compound	symmetry	case	method	remark	result	measured
InGaP2	Cm	-	DFT-HSE06	-	calculated smallest direct gap 1.833 eV	Ga0.5In0.5P (alloy, F-43m): band gap 1.98 eV
YScIn2N4	C2/m	-	DFT-PBEsol	-	formation energy -0.9 eV/atom	-
CuLi<sub>4</sub>Br<sub>5</sub>	Cm	-	DFT-r2SCAN	-	lattice constant a 7.098 Å; lattice constant b 12.29 Å; lattice constant c 16.92 Å	-
CoMn<sub>2</sub>O<sub>6</sub>	P-31m	-	rVV10	-	net magnetic moment 0.6 μB/atom	-
PbFAt	-	Pb-site Ag (Ag<sub>Pb</sub>) in a sheet, 1 in 8	DFT-HSE06	-	calculated widest gap near the Fermi level 1.800 eV; calculated gap between filled and empty levels 0.000 eV	-
Sn<sub>3</sub>InAu<sub>10</sub>Co<sub>2</sub>	Cm	-	PBEsol+DMFT	-	largest lasting moment of a d shell in the paramagnet 1.054 μB; largest instantaneous moment of a d shell 1.638 μB; mass enhancement of the quasiparticles 2.341	-
HfZrSn2S8	C2/m	Se substituting for S (next to 1 Hf, 1 Sn and 1 Zr), 1 in 16	DFT (LDA)	doubtful: it includes the strain energy of another functional's geometry	substitution energy 0.4 eV	-
Mn<sub>2</sub>KRbCl<sub>6</sub>	Cmmm	-	r2SCAN+rVV10	doubtful: it includes the strain energy of another functional's geometry	energy of mixing from KMnCl3 and RbMnCl3 in the P4/mbm structure 3.097 meV/atom	-
NiCs<sub>2</sub>P<sub>2</sub>S<sub>6</sub>	P2<sub>1</sub>/c	neutral missing P atom (v<sub>P</sub>), 44-atom cell	DFT-HSE06	doubtful: two programs disagree under PBEsol	net spin moment of the cell 5 μB	-
HgCdSSe	P3m1	S-site P (P<sub>S</sub>) (next to 4 Cd), 1 in 9	DFT-r2SCAN	-	substitution energy 2.5 eV	-
ScCo2BSi	I4mm	(100) surface, 3.6 Å film	GAM	doubtful: it includes the strain energy of another functional's geometry	surface energy 2.5 J/m2	-
Nb6WZn	I4/mmm	neutral W vacancy, 32-atom cell	r2SCAN+SOC	-	density of states within about 0.4 eV of the Fermi level 0.989 states/eV per atom	-
Y6CoCu5	C2/m	-	DFT-PBEsol	-	density of states within about 0.4 eV of the Fermi level 0.711 states/eV per atom	-
D023 zirconium trialuminide	-	(100) surface, 8.0 Å film	DFT-PBEsol	doubtful	density of states within about 0.2 eV of the Fermi level 0.511 states/eV per atom	-
Co<sub>3</sub>NbTi<sub>2</sub>	Imma	neutral Co-on-Ti antisite defect (Co<sub>Ti</sub>) (12-fold site), 24-atom cell	HSEsol	-	density of states within about 0.4 eV of the Fermi level 0.403 states/eV per atom; spin polarisation near the Fermi level 26.55 %; net spin moment of the cell 16.45 μB; largest spin moment on one atom 2.096 μB	-
Bi<sub>4</sub>Sc<sub>2</sub>Ba<sub>3</sub>	C2/m	(010) surface, 4.9 Å film	PET-OMat-S (machine-learned potential)	-	surface energy 0.5 J/m2	-